DFT results

According to rev-vdW-DF2, the reaction MoN(CO)2* → Mo(CO)2* + N* on Mo/N-terminated β-Mo2N(001) (remark: the barrier may be far too high, as the path may not begin at the reactant's lowest pose) has a dTS(Mo-N), breaking bond of 2.78 Å, an abs(ν_imag) at the TS, rigid slab of 87 cm⁻¹, a Bader charge on the adsorbate in the transition state (net) of -2.09 e and a ZPE correction to the forward barrier of -0.04 eV. At the rev-vdW-DF2 level, the reaction Mo(N(CH3)2)4* → Mo(N(CH3)2)3* + N(CH3)2* on Si-terminated tetragonal MoSi2(112) precovered with 6.1 Cl per nm² (supercell area of 1.65 nm²) (remark: the surface itself rearranges; the layer rearranges into a higher form than its reference, and a lower one may exist; the search may have missed a lower arrangement of the layer; may include a further rebuilding of the surface) shows a dTS(Mo-N), breaking bond of 3.29 Å, an abs(ν_imag) at the TS, rigid slab of 112 cm⁻¹, a Bader charge on the adsorbate in the transition state (net) of -0.37 e and a ZPE correction to the forward barrier of 0.17 eV. At the rev-vdW-DF2 level, Mo–ligand bond scission in Mo(CH3C(CH2)(CH3)N)* forming Mo* and CH3C(CH2)(CH3)N* on Mo5Si3(110) with Si termination shows a dTS(Mo-N), breaking bond of 2.88 Å, an abs(ν_imag) at the TS, rigid slab of 38 cm⁻¹, a Bader charge on the adsorbate in the transition state (net) of -1.20 e and a ZPE correction to the forward barrier of 0.02 eV. At the rev-vdW-DF2 level, Mo(N(CH3)2)2* → Mo(N(CH3)2)* + N(CH3)2* on the Mo(111) surface shows a dTS(Mo-N), breaking bond of 3.69 Å, an abs(ν_imag) at the TS, rigid slab of 46 cm⁻¹, a Bader charge on the adsorbate in the transition state (net) of -0.76 e and a ZPE correction to the forward barrier of -0.04 eV.